Simulation summary

## C2H9N5O7 [P-1, No. 2]
r²SCAN+D3(BJ) results
formation enthalpy: -0.3 eV atom⁻¹

## Co2Pt5Zr [I4/mmm, No. 139], ferromagnetic (110) planes stacked antiferromagnetically
DFT-PBEsol results
electronic DOS in a window of about ±0.4 eV centered on the Fermi energy: 1.074 states/eV per atom
max. atomic spin moment ms: 1.832 μ_B
relative energy (reference: run with ferromagnetic initial moments): 108.4 meV per Co atom

## corundum-type Ta2Mg4O9 [P-3c1, No. 165], -1% (11-20) biaxial strain
DFT-PBEsol results
calculated smallest direct gap: 4.160 eV

## AlMg2Si2 [Immm, No. 71], uniaxial [010] strain of -1.6%
DFT-HSE06 results
electronic DOS in a window of about ±0.2 eV centered on the Fermi energy: 0.285 states/eV per atom
ΔE vs. the undeformed cell: 2.261 meV/atom
uniaxial normal stress (compression negative): -2.681 GPa